Simulation summary

Formula; Space group; System; Functional; Remark; Result
reactant complex of the gas-phase protolysis NiCp2 + CH3C(O)OH → Ni(CH3C(O)O)Cp + CpH; -; triplet; ωB97X-D3(BJ); -; "r(H–C) for the bond made in the reaction 2.66 angstrom; Mayer bond order of the new H–C bond made by the reaction 0.00"
amorphous indium gallium zinc oxide with an atomic ratio of In:Ga:Zn = 3:2:1; -; O atom (bonded to 1 In and 2 Ga at 1.85 to 2.32 Å), defect-free, quenched sample 6; r2SCAN; "such values missed their lab check; a learned potential made the glass; the sign means little, as η is near 1"; "¹⁷O quadrupolar coupling constant C_Q 4.77 MHz; quadrupole asymmetry parameter η 0.95"
molecular O2 at an interstitial site in a-Ga-Zn-O (Ga:Zn atomic ratio 2:1); -; -; HISS; "a learned potential made the glass; not checked against measurements, and a related check on crystals missed"; standard deviation over sites beside voids of the effective correlation energy U 0.61 eV
Pt(CH2CHCH2)2 + CH4 → PtH(CH2CHCH2)2(CH3) (gas phase, oxidative addition); -; -; transition-state theory with Eckart tunneling on ωB97M-V//ωB97X-D3(BJ); "this method missed its lab check on rates; may be far slower at low pressure"; "log10 of the per-collision reaction probability at 100 °C in the high-pressure limit -28.8; log10 of the per-collision reaction probability at 200 °C in the high-pressure limit -23.5; log10 of the per-collision reaction probability at 300 °C in the high-pressure limit -19.9; log10 of the per-collision reaction probability at 400 °C in the high-pressure limit -17.4"
θ-phase TaN(0001) with one monolayer of NH occupying the lattice sites of the next N layer; -; "reaction N-Ta(NMe2)4* + H → N-Ta(NMe2)3(NMeCH2)* + H2 (hydrogen abstraction by a radical; following N-H* + Ta(NMe2)5 → N-Ta(NMe2)4* + HNMe2; the grafted Ta is bonded to one N of the surface), 0.89 nm² cell"; r²SCAN+rVV10; not checked against measurements; activation energy from the adsorbed state 0.01 eV
amorphous indium gallium zinc oxide with an atomic ratio of In:Ga:Zn = 1:2:1; -; "O atom (of a hydroxyl; neighbours Zn at 1.98 Å (which has 4 O), Zn at 2.07 Å (4 O); H at 0.974 Å; 0.97 Å from the defect) at interstitial H (charge -1; as a hydroxyl; nearest metals Zn at 2.5 Å, Zn at 2.5 Å, Ga at 2.6 Å, Ga at 2.6 Å and Ga at 2.9 Å)"; LAK ΔSCF on r²SCAN geometries; "a learned potential made the glass; metals trap two of the electrons, and in HSE06 such forms are almost never as stable as charge +1; includes a lasting rearrangement of the glass; without the cell's charged background, about 0.2 eV higher per unit of positive charge"; O 1s chemical shift in binding energy, referenced to the average of all O sites in the defect-free film 0.52 eV
CoSi; P213; I migration by the interstitial mechanism, at rest I takes a site of Si and pushes that atom out; RPBE + harmonic transition-state theory on rescaled r²SCAN geometries and vibrations; "not checked against measurements; the small cell strains the interstitial, raising its energy; the small cell strains the saddle, raising its energy; one saddle of the network is mostly a move of host atoms, with an assumed prefactor; most of the impurity would be trapped at vacancies, so a measured diffusivity would be lower"; "log₁₀ D (D in m²/s) at 100 °C -40.9; log₁₀ D (D in m²/s) at 400 °C -26.2; log₁₀ D (D in m²/s) at 800 °C -19.4; Arrhenius activation energy E_a of diffusion at 400 °C 2.44 eV; log10 D_0 (D_0 in m²/s, T = 400 °C) -8.0"
Ta–O bond cleavage in TaO(OH)2-OTaO(OH)2 (a cluster model of Ta2O5) by HF2⁻ in aqueous solution; -; 4 further explicit waters, etchant at 1 mol/L, a path on which the metal first binds the new group; PBE0-D3(BJ)/SMD//B3LYP-D4; "this method missed its lab check; the metal has fewer neighbors than in many solids, so may react far more easily than its film; the metal may hold too few waters; ωB97M-V's barriers on metals are below measured ones; forms with a further bridge, which can be much lower, were left out"; "Δ‡G at 25 °C (greatest increase from the reactants or any preceding local minimum) 51.6 kJ mol⁻¹; log₁₀(k_TST/s⁻¹) per bond (25 °C, [etchant] = 1 M) 3.7"
the aqueous cleavage of the Ge-N bond of Ge(OH)3-NHGeH3 (a cluster model of germanium oxynitride) by water; -; 3 further explicit waters, in pure water, an alternative to the lowest path found, associative path; ωB97M-V/SMD//B3LYP-D4; this method missed its lab check; Δ‡G at 25 °C (greatest increase from the reactants or any preceding local minimum) 60.1 kJ mol⁻¹
amorphous InZnO_x (In/Zn = 1/5); -; "Zn atom (bonded to 4 O; 2.75 Å from the defect) at interstitial H (charge -1; as a hydroxyl; nearest metals Zn at 2.5 Å, Zn at 2.5 Å, Zn at 2.6 Å, Zn at 2.7 Å and In at 2.9 Å)"; HSE06 on r²SCAN geometries; "such values missed their lab check; a learned potential made the glass; it may ionize in a larger cell; metals trap two of the electrons, and in HSE06 such forms are almost never as stable as charge +1; includes a lasting rearrangement of the glass"; ⁶⁷Zn C_Q 11.9 MHz
InGaZnO4; P2/m; Zn on Ga's site next to a vacancy of Ga, with its cations ordered, net spin 4 μB at charge +2 and 3 μB at charge +1; r2SCAN; "the same atoms are lower as another defect; one charge would lose its carrier to a band; depends on the cell's size; such barriers missed their lab check, and real ones can be far lower"; ΔE_b for hole capture, q = +1 (classical, from potential energy curves along the configuration coordinate) 0.30 eV
C; Fd-3m; Mg on C's site next to Si on C's site, in its lowest form at each charge; DD-r²SCAN; -; "V_rel (q = 0) 15.1 Å³; dE_f/dε for biaxial strain in the (001) plane, tension positive, q = 0 -788 meV/%; dE_f/dε for uniaxial stress ∥ [110] (ε > 0 in tension, q = 0, min. over orientations) -561 meV/%; rate of change of the formation energy with uniaxial-stress tensile strain along [110], q = 0, highest value over orientations -220 meV/%"
carbon-doped cubic BN (space group F-43m), 6.25% N-site substitution, 5.3×10²¹ cm⁻³; -; periodic array of neutral dopants, at the undoped r2SCAN lattice, no spin-orbit coupling; TASK on r²SCAN geometries; not checked against measurements; "mean energy of the C p level in the valence band relative to the VBM -1.41 eV; bottom of the C p level in the valence band (above the valence band edge) -1.63 eV; C p level top in the VB, measured from the VBM -1.22 eV; filling fraction of the C p level lying in the VB 100 %; share on C of the C p level in the valence band 29 %"
gas-phase dissociative electron attachment e⁻ + BMe2(OCH2CF3) → BMe(OCH2CF3)⁻ + CH3; -; -; CCSD(T)//ωB97X-D3(BJ); not checked against measurements; thermodynamic threshold energy at 0 K 3.79 eV
Si0.5Ge0.5(100), with OH on each dimer's Si and H on its Ge, on alternate sides of the row; -; etch step (*GeH)(*Si)2Si(OH) + H2O(g) → (*GeH)(*Si)Si(OH)2 + *SiH (H2O breaking the Si-Si back bond), at a site where one Si atom starts bonded to O at 1.66, Si at 2.35, Si at 2.37, Ge at 2.47 Å, 1.22 nm² cell; RPBE//r²SCAN+rVV10; "not checked against measurements; one random arrangement of the alloy"; "adsorption energy of the reactant in the initial state, negative when bound -0.21 eV; energy of the product relative to the separated reactants 0.00 eV; lowest reaction energy found among the sites, separated reactants to product -0.03 eV"
Ni2Si; Pnma; bound Br–vacancy pair, with the vacancy on the Ni site,, the lowest of the inequivalent Ni sites, Br next to 9 Ni and 1 Si, one Si atom moved from its own site to a site of Ni; r²SCAN+rVV10 on rescaled r²SCAN geometries; "not checked against measurements; the whole cell distorts with the interstitial, so it may depend much on the cell's size; the small cell strains the interstitial, raising its energy; includes the vacancy's move to another kind of site"; "binding energy of interstitial bromine to the vacancy excluding ZPE (positive for attraction) 3.11 eV; vacancy trap binding energy for the bromine interstitial (attraction positive, r2SCAN ZPVE included) 3.11 eV"
amorphous InGaO_x (In/Ga = 2/1); -; "In atom (bonded to 7 O; to 6 O without the defect; 3.49 Å from the defect) at interstitial H (charge -1; as a hydroxyl; nearest metals In at 2.6 Å, In at 2.6 Å, In at 2.6 Å, Ga at 2.8 Å and In at 2.9 Å)"; LAK on r²SCAN geometries; "such values missed their lab check, which had only other elements; a learned potential made the glass; it may ionize in a larger cell; metals trap two of the electrons, and in HSE06 such forms are almost never as stable as charge +1"; quadrupole coupling constant C_Q of ¹¹⁵In -246 MHz
a Ga dangling bond (backed by three N) near the interface of SiO2 on the polar faces of GaN; -; 0.7 Å into the GaN from interface 1, the Ga face, (0001), of GaN against SiO2, total charge 0, reaction: among the atoms of Ga• + HF, a step that breaks N-Ga, Ga-F and O-H and forms Ga-H, Ga-F and Ga-O; HISS; "one path at one site in one model; a more direct path may be much lower; the climb out of an intermediate well exceeds this barrier; more than one step, with one saddle converged; not checked against measurements"; activation energy for the reverse reaction, E_a,r 0.73 eV
surface reaction between PtF6* and Si(CH3)3* giving PtF5* and SiF(CH3)3* on platinum (111); -; -; optB88-vdW//rev-vdW-DF2; this method puts whole depositions too far uphill; reaction energy with each species adsorbed separately -1.32 eV
amorphous InZnO_x (In/Zn = 5/1); -; "O atom (bonded to 3 In and 1 Zn; to 4 In and 1 Zn without the defect; 3.60 Å from the defect) at an O vacancy (charge 0; the missing O was bonded to 2 In and 1 Zn; nearest metals In at 1.2 Å, In at 2.1 Å, Zn at 2.2 Å, Zn at 3.1 Å and In at 3.4 Å)"; r2SCAN; "not checked against measurements; a learned potential made the glass; with the core hole its sign may differ"; "initial-state O 1s core-level binding energy shift relative to the O average in the defect-free film -0.05 eV; initial-state O 1s core-level binding energy shift relative to the same atom in the defect-free structure -0.23 eV"
vacuum-separated ZrO2 (100) slab containing 6 cation planes and constructed from the non-centrosymmetric orthorhombic structure (space group Pca2_1); -; polar axis c, 1×2 cell, bare, doped with 1 Mg for Zr and 1 O vacancy per 51 Å² cell, dopants in the second cation layer; r²SCAN+rVV10; "not checked against measurements; the k-mesh can miss a band edge"; "depth of the valence band maximum below the vacuum level of the face near the dopants 7.78 eV; IP (far surface) 7.59 eV; dopant-side electron affinity 3.77 eV; E_EA at the face opposite the dopant side 3.58 eV; calculated energy gap (counting any surface states) 4.0 eV"
N_O with added F near the a-HfO2/a-In2O3 interface; -; 0.6 Å into the amorphous In2O3 from interface 1; HSE06; "one site in one model; includes a wider rearrangement of the stack; its depth differs with its charge; not checked against measurements"; "binding energy of F relative to a free F atom (positive if bound), charge state +1 before and after binding 3.76 eV; binding energy of F relative to a free F atom (positive if bound), charge state 0 before and after binding 3.71 eV"
hydrogen transfer to the surface (SiHCl3* → SiCl3* + H*) on tetragonal MoSi2(112) with Si termination and an initial Si adatom density of 16.9 nm⁻²; -; 1.24 nm² cell; RPBE//rev-vdW-DF2; "the layer has a lower arrangement that the search missed; the surface itself rearranges; counts from the reactant's rearranged layer"; "transition-state energy relative to the gas-phase reactant 0.85 eV; transition-state energy relative to that on the clean surface, both referenced to the gas phase -0.05 eV"
amorphous In2O3; -; "O atom (bonded to 4 In; 3.29 Å from the defect) at an O vacancy with one H 2.8 Å away (charge -1; as H on metal; the missing O was bonded to 4 In; the metals nearest to the vacant site are In at 1.8 Å, In at 2.1 Å, In at 2.1 Å, In at 2.6 Å and In at 3.7 Å)"; r2SCAN; "not checked against measurements; a learned potential made the glass; it may ionize in a larger cell; metals trap two of the electrons, and in HSE06 such forms are almost never as stable as charge +1; without the cell's charged background, about 0.2 eV higher per unit of positive charge; with the core hole its sign may differ"; "initial-state O 1s core-level binding energy shift relative to the O average in the defect-free film 0.32 eV; initial-state O 1s core-level binding energy shift relative to the same atom in the defect-free structure 0.09 eV"
surface reaction BH3_ads → BH2_ads + H_ads on Mo(321) with 7.2 × 10¹⁴ cm⁻² of preadsorbed Cl; -; 1.11 nm² cell; harmonic transition-state theory on optB88-vdW//rev-vdW-DF2; "the same calculation in rev-vdW-DF2 missed its lab check on clean surfaces' barriers; the layer rearranges into a higher form than its reference, and a lower one may exist; any barrier to entering the layer is left out"; log10(s_r) at 300 °C, with s_r the reactive sticking coefficient without blocking by the layer 0.0
an NbOI2-type monolayer of NbOFCl (Cl and F on alternate bridges, with the metals paired across Cl); -; uniform polarization reversal at fixed lattice; HSE06 on r²SCAN+rVV10 geometries; "not checked against measurements; not at this method's own saddle"; switching barrier 24.79 meV per 8-atom cell
amorphous indium gallium zinc oxide with an atomic ratio of In:Ga:Zn = 2:3:1; -; "O atom (bonded to 2 Ga and 2 Zn; 3.00 Å from the defect) at an O vacancy with one H 2.0 Å away (charge -1; as H on metal; the missing O was bonded to 1 In and 2 Ga; the metals nearest to the vacant site are In at 1.5 Å, Ga at 2.0 Å, Ga at 2.6 Å, Zn at 3.3 Å and Ga at 3.4 Å)"; HSE06 on r²SCAN geometries; "such values missed their lab check; a learned potential made the glass; it may ionize in a larger cell; metals trap two of the electrons, and in HSE06 such forms are almost never as stable as charge +1"; ¹⁷O quadrupolar coupling constant C_Q -2.77 MHz
PbZrO3; Pbam; substitutional chromium impurity at the zirconium site (CrZr); r2SCAN; -; "Q_Bader(Cr), q = +2 2.25 e; Q_Bader(Cr), q = +1 2.17 e; Q_Bader(Cr), q = 0 2.06 e; Q_Bader(Cr), q = -1 1.87 e; Q_Bader(Cr), q = -4 1.18 e"
amorphous indium gallium zinc oxide with an atomic ratio of In:Ga:Zn = 1:3:2; -; "Ga atom (bonded to 4 O; 3.47 Å from the defect) at an O vacancy holding one H (charge -1; as H on metal; the missing O was bonded to 2 Ga and 1 Zn; nearest metals Ga at 1.5 Å, Ga at 1.6 Å, Zn at 2.0 Å, Ga at 3.5 Å and Zn at 3.5 Å)"; r2SCAN; "not checked against measurements; a learned potential made the glass; metals trap two of the electrons, and in HSE06 such forms are almost never as stable as charge +1; without the cell's charged background, about 0.2 eV higher per unit of positive charge; with the core hole its sign may differ"; "initial-state Ga 1s core-level binding energy shift relative to the Ga average in the defect-free film 0.00 eV; initial-state Ga 1s core-level binding energy shift relative to the same atom in the defect-free structure -0.01 eV"
bare rutile TiO2(110); -; ordered monolayer of the carboxylic acid C11H5F17O2 (R-COOH → RCOO* + H*, R = 1H,1H,2H,2H-perfluorodecyl, H* on a surface anion), 2.61 molecules per nm², 1 per cell; rev-vdW-DF2; "this kind of calculation missed its lab check; sensitive to the slab's thickness"; height of the monolayer's topmost atom above that of the uncoated surface, excluding hydrogen atoms 10.9 angstrom
wurtzite ZnO (0001) slab model (space group P63mc, 6 cation layers, no substrate); -; 2×2 cell, with 3 × (NH2⁻ added on the positive face and H⁺ added on the negative face) per 36 Å² cell; r²SCAN+rVV10; "not checked against measurements; the relaxation didn't fully converge"; "separation of cation layers 1 and 2 (layer 1 at the face with positive polarization charge) 2.701 angstrom; separation of cation layers 2 and 3 (layer 1 at the face with positive polarization charge) 2.639 angstrom; separation of cation layers 3 and 4 (layer 1 at the face with positive polarization charge) 2.636 angstrom; separation of cation layers 4 and 5 (layer 1 at the face with positive polarization charge) 2.637 angstrom; separation of cation layers 5 and 6 (layer 1 at the face with positive polarization charge) 2.645 angstrom"
α-quartz SiO2(10-10) with a vicinal silanol density of 7.6 nm⁻²; -; etch step (*O)3SiF + HF(g) + HF(g) → (*O)2SiF2 + *OH + HF(g) (HF breaking the Si-O back bond, with a second HF as the proton's relay), 1.31 nm² cell; transition-state theory on rev-vdW-DF2//r²SCAN+rVV10; "r2SCAN+rVV10 missed its lab check on barriers; a lower path may exist; the reference surface relaxed to a lower form"; "common logarithm of the rate coefficient in s⁻¹ for crossing the barrier from the adsorbed state at 25 °C -22.6; common logarithm of the rate coefficient in s⁻¹ for crossing the barrier from the adsorbed state at 250 °C -7.9; common logarithm of the rate coefficient in s⁻¹ for crossing the barrier from the adsorbed state at 600 °C -0.1"